Computed values

When the Ta-Y pair (Ta(Hf)–Y(Hf)) in ordered Hf0.5Zr0.5O2 (space group Pc) (polar orthorhombic phase, Hf and Zr in alternate (001) planes, charge +1, spin 1/2, about C1 symmetry, nucleus: Hf with 7 O at 2.09 to 2.28 Å, 2.12 Å from the atom with the most spin) is calculated with hybrid DFT (HSE06) (remark: a lower, rearranged state exists), the net spin on the atom (in its Voronoi cell) is -0.008 electrons, the net p spin on the atom (in its PAW sphere) is -0.001 electrons and the net d spin on the atom (in its PAW sphere) is -0.008 electrons. When C on O's site next to Y on Hf's site in HfO2 (space group Pca21) (charge 0, spin 1/2, on the O site with 4 Hf at a mean 2.18 Å, about C1 symmetry, nucleus: Hf with 6 O at 2.03 to 2.23 Å and 1 C at 2.21 Å, 2.21 Å from the atom with the most spin) is calculated with r2SCAN on HSE06 geometries (remark: the electron may be partly the host's own), the net spin on the atom (in its Voronoi cell) is -0.003 electrons. When Fe on Si's site in 3C-SiC (space group F-43m) (3C polytype, charge +1, spin 1/2, about D2d symmetry, nucleus: Fe with 4 C at 1.89 to 1.90 Å, part of the defect and with the most spin) is calculated with DD-PBE0 on HSE06 geometries (remark: the ground state is unsure; may be spin-contaminated), the net spin on the atom (in its Voronoi cell) is 1.339 electrons. When the N-Nb pair (N(O)–Nb(Zr)) in monoclinic ZrO2 (charge +1, spin 1/2, on the O site with 3 Zr at a mean 2.09 Å, about C1 symmetry, nucleus: Nb with 6 O at 1.91 to 2.23 Å and 1 N at 2.02 Å, part of the defect, 2.02 Å from the atom with the most spin) is calculated with DD-PBE0 on HSE06 geometries (remark: this charge is never the stable one), the net spin on the atom (in its Voronoi cell) is -0.022 electrons. We ran r2SCAN on HSE06 geometries on the Zn-Co pair (Zn(Si)–Co(i)) in diamond cubic Si (charge -1, spin 1, about C3v symmetry, nucleus: Si with 4 Si at 2.35 to 2.36 Å, 4.53 Å from the atom with the most spin, mean of 3 alike) and found that its net spin on the atom (in its Voronoi cell) is 0.005 electrons. We ran PBEsol on HSE06 geometries on the Mg-P pair (Mg(In)–P(In)) in zinc-blende InP (charge 0, spin 1/2, about C1 symmetry, nucleus: In with 4 P at 2.55 to 2.60 Å, 6.38 Å from the atom with the most spin) and found that its net spin on the atom (in its Voronoi cell) is 0.011 electrons. We ran r2SCAN on HSE06 geometries on Ti on Hf's site next to interstitial H in HfSiO4 (space group I41/amd) (charge 0, spin 1/2, about C1 symmetry, nucleus: Si with 4 O at 1.60 to 1.69 Å, 3.86 Å from the atom with the most spin) and found that its net spin on the atom (in its Voronoi cell) is 0.001 electrons. When Al on Y's site next to Si on Y's site in cubic Y2O3 (space group Ia-3) (charge 0, spin 1/2, on the Y site with 6 O at a mean 2.28 Å and the Y site with 6 O at a mean 2.28 Å, about C1 symmetry, nucleus: Si with 4 O at 1.66 to 1.69 Å, part of the defect, 3.81 Å from the atom with the most spin) is calculated with r2SCAN on HSE06 geometries (remark: this charge is never the stable one), the net spin on the atom (in its Voronoi cell) is 0.005 electrons.